First-principles data

r²SCAN gives Pd$_{6}$AuCu in P4/mmm (remark: doubtful) a DOS within ~0.2 eV of E$_{F}$ of 0.974 states/eV per atom.
PBEsol predicts that Fe$_{3}$Al$_{2}$ in Fdd2 (biaxially strained by -2.4% in the (010) plane, cell otherwise fixed) has a DOS within ~0.2 eV of E$_{F}$ of 0.813 states/eV per atom, a spin polarisation in the vicinity of the Fermi level of -28.30 %, a largest atomic spin magnetic moment of 1.932 μB and an average in-plane normal stress (+ tensile, − compressive) of -9.768 GPa.
PBEsol predicts that Mn3FeB3C in Pm (+0.8% biaxial strain in the (001) plane) has a DOS within ~0.2 eV of E$_{F}$ of 0.510 states/eV per atom, a spin polarisation in the vicinity of the Fermi level of -40.70 %, a largest atomic spin magnetic moment of 1.644 μB, an E$_{strain}$ of 1.503 meV/atom and an average in-plane normal stress (+ tensile, − compressive) of 3.922 GPa.
mBEEF gives B2 CoFe in Pm-3m a DOS within ~0.2 eV of E$_{F}$ of 0.396 states/eV per atom, a Fermi velocity averaged over the Fermi surface of 5.944 10⁵ m/s, a spin polarisation in the vicinity of the Fermi level of -34.15 % and a largest atomic spin magnetic moment of 3.010 μB. Experimentally, it has an ordered moment of 2.9 μB (for Fe).
vdW-DF-cx predicts that SrPd$_{2}$In in Pmma (ε$_{biax}$ = +1% in the (001) plane) has a DOS within ~0.2 eV of E$_{F}$ of 0.404 states/eV per atom.
HSE06 predicts that FeAgCu$_{2}$ in I-4m2 has a DOS within ~0.2 eV of E$_{F}$ of 0.205 states/eV per atom, a spin polarisation in the vicinity of the Fermi level of 10.33 % and a largest atomic spin magnetic moment of 3.468 μB.
r²SCAN gives La$_{2}$NiCuGe$_{2}$ in P-6m2 (ε$_{biax}$ = -1% in the (0001) plane) a DOS within ~0.2 eV of E$_{F}$ of 0.478 states/eV per atom.
PBEsol gives Ta in Im-3m (+2.25% shear strain between [001] and [110]) a DOS within ~0.2 eV of E$_{F}$ of 1.341 states/eV per atom, a Fermi velocity averaged over the Fermi surface of 6.013 10⁵ m/s, an E$_{strain}$ of 2.368 meV/atom and a stress in shear of 1.759 GPa.
PBEsol gives Co$_{4}$ZnIn$_{3}$ in P4/mmm a DOS within ~0.2 eV of E$_{F}$ of 0.665 states/eV per atom, a VRH shear modulus G of 69.05 GPa, an E$_{VRH}$ of 181.3 GPa, a c$_{11}$ of 213.7 GPa, a c$_{12}$ of 132.3 GPa and a c$_{13}$ of 136.6 GPa.
SOGGA gives NiAgCu$_{2}$ in P2/m (ε$_{biax}$ = +2% in the (100) plane) a DOS within ~0.2 eV of E$_{F}$ of 0.506 states/eV per atom, a Fermi velocity averaged over the Fermi surface of 5.108 10⁵ m/s, an E$_{strain}$ of 8.477 meV/atom and an average in-plane normal stress (+ tensile, − compressive) of 5.527 GPa.
LDA gives NbPt2S4Te2 in C2/m a DOS within ~0.2 eV of E$_{F}$ of 0.588 states/eV per atom.
vdW-DF3-opt1 predicts that MgPd$_{3}$ in Pmmn (pressurized to 3 GPa) has a DOS within ~0.2 eV of E$_{F}$ of 0.740 states/eV per atom.
LDA predicts that ZrTiIr6 in Fm-3m (+1.6% uniaxial strain along [001]) has a DOS within ~0.2 eV of E$_{F}$ of 0.704 states/eV per atom, an E$_{strain}$ of 2.933 meV/atom and an axial stress under uniaxial loading (tensile positive) of 4.276 GPa.
r²SCAN gives Ti$_{2}$CoN$_{2}$ in I4/mmm a DOS within ~0.2 eV of E$_{F}$ of 0.266 states/eV per atom and a spin polarisation in the vicinity of the Fermi level of 67.54 %.
PBEsol gives BaZrP$_{2}$ in P4/nmm a DOS within ~0.2 eV of E$_{F}$ of 0.090 states/eV per atom.
LDA predicts that MnPt2Co in I4/mmm (remark: not the ground state) has a DOS within ~0.2 eV of E$_{F}$ of 1.331 states/eV per atom, a Fermi velocity averaged over the Fermi surface of 2.436 10⁵ m/s, a spin polarisation in the vicinity of the Fermi level of 19.56 % and a largest atomic spin magnetic moment of 2.827 μB.